transition-state theory on r²SCAN+rVV10 gives tricarbonyl(trimethylenemethane)ruthenium adsorbed on Ge(100) (2×1) reconstructed surface with every dimer atom capped by one H (1.28 nm² cell, gas at 10 Pa) (remark: not checked against measurements) a lg θeq for molecular adsorption at 250 °C, with no reactions considered of -9.6. transition-state theory on HSE06-D3(BJ)//r²SCAN+rVV10 predicts that the reaction [C6H6N]* + HfCpCl3 → Cl* + [C6H6N]Hf(C5H5)Cl2 (HfCpCl3 = trichloro(cyclopentadienyl)hafnium) at a full inhibitor layer of aniline (bound by aniline + OH* → C6H6N* + H2O; 4.2 per nm²) on amorphous HfO2 with 6.7 OH per nm² (1.19 nm² cell, gas at 10 Pa) (remark: not checked against measurements; one patch of a glass that a learned potential made; with estimated vibrations) has a log10 of the net rate per site in s⁻¹ at 150 °C, ignoring competing reactions of -12.0, a log10 of the net rate per site in s⁻¹ at 250 °C, ignoring competing reactions of -10.2 and a log10 of the net rate per site in s⁻¹ at 350 °C, ignoring competing reactions of -9.0. rev-vdW-DF2//r²SCAN+rVV10 gives the reaction [C5H4N]H* + MoO2Cl2 → [C5H4N]MoO2Cl* + HCl at a full inhibitor layer of pyridine (bound by pyridine → C5H4N* + H*; 2.0 per nm²) on a-MoO3 with 4.1 OH/nm² (Mo native oxide model) (1.46 nm² cell) (remark: not checked against measurements; a structure isn't fully relaxed; from a constrained structure, not a true saddle; its electronic state is in doubt; one patch of a glass that a learned potential made) an energy barrier with respect to the adsorbed state of 1.24 eV. transition-state theory on rev-vdW-DF2//r²SCAN+rVV10 predicts that the reaction MoCl5 → MoCl4* + Cl* at a full inhibitor layer of phenylphosphonic acid (bound by PhPO3H2 → PC6H6O3* + ½ H2; 2.0 per nm²) on clean (110) facet of Mo (1.54 nm² cell, gas at 10 Pa) (remark: not checked against measurements; each molecule is taken to wait as the bound ion; from a constrained structure, not a true saddle; the inhibitors move aside, over an unknown barrier; with estimated vibrations) has a log10 of the reaction probability at 400 °C of -0.1. RPBE//r²SCAN+rVV10 gives H2O adsorbed on a full inhibitor layer of (dimethylamino)dimethyl(octyl)silane (bound by SiMe2(nOct)(NMe2) → SiC11H26N* + CH3*; 1.3 per nm²) on clean (110) facet of W (1.48 nm² cell) (remark: r2SCAN+rVV10 missed its lab check on layers' densities and losses) a non-dissociative adsorption energy (negative if bound) of 0.39 eV. ωB97M-V//r²SCAN+rVV10 gives the reaction [C4H12NSi]* + RuCpEt(CO)2 → [C4H12NSi]Ru(C5H5)Et(CO)* + CO (RuCpEt(CO)2 = dicarbonyl(cyclopentadienyl)(ethyl)ruthenium) at a full inhibitor layer of bis(dimethylamino)dimethylsilane (bound by SiMe2(NMe2)2 + H* → SiC4H12N* + C2H7N; 2.1 per nm²), less one molecule per cell, on amorphous SiO2 with 4.1 OH per nm² (1.45 nm² cell) (remark: not checked against measurements; an unconfirmed saddle; one patch of a glass that a learned potential made; the reference layer relaxed to a lower form; the slab has a lower form) an ETS relative to the separated reactants of 1.48 eV and an energy barrier with respect to the adsorbed state of 2.32 eV. transition-state theory on optB88-vdW//r²SCAN+rVV10 predicts that the reaction Hf(NMe2)4 → C8H23HfN4* + H* (by C-H scission; Hf(NMe2)4 = tetrakis(dimethylamido)hafnium) at a full inhibitor layer of CF3C2H4SH (bound by CF3C2H4SH → C3H4SF3* + ½ H2; 5.7 per nm²) on clean (0001) facet of Ru (1.57 nm² cell, gas at 10 Pa) (remark: not checked against measurements; a surface atom is drawn up, over an unknown barrier; from a constrained structure, not a true saddle; with estimated vibrations) has an Arrhenius activation energy referenced to the adsorbed state at 250 °C of 5.31 eV, a log10 of the first-order rate constant for reaction of the adsorbed species, in s⁻¹, at 250 °C of -42.5 and a log10 of the reaction probability at 250 °C of -55.7. transition-state theory on rev-vdW-DF2//r²SCAN+rVV10 predicts that the reaction Ru(tmm)(CO)3 → Ru(tmm)(CO)2* + CO (Ru(tmm)(CO)3 = tricarbonyl(trimethylenemethane)ruthenium) at a full inhibitor layer of 3-hexyne (bound by hexyne + H* → C6H11*; 3.1 per nm²) on TiN(111), with a full layer of O in the places of the next N, and H on one O in three (1.62 nm² cell, gas at 10 Pa) (remark: not checked against measurements; from a constrained structure, not a true saddle; the final products' energy is unknown; with estimated vibrations) has a log10 of the net rate per site in s⁻¹ at 150 °C, ignoring competing reactions of -68.4, a log10 of the net rate per site in s⁻¹ at 250 °C, ignoring competing reactions of -55.4 and a log10 of the net rate per site in s⁻¹ at 350 °C, ignoring competing reactions of -46.5.